Simulation summary

Calculations on the Al-B pair (AlMg–BMg) in MgO (charge +1, spin 1/2, about Cs symmetry, nucleus: Al with 6 O at 1.91 to 2.07 Å, part of the defect, 3.5 Å from the atom with the most spin) with PBEsol on HSE06 geometries (remark: the sign means little, as η is near 1) yield a ²⁷Al nuclear quadrupole coupling constant (NQCC) of -2.11 MHz.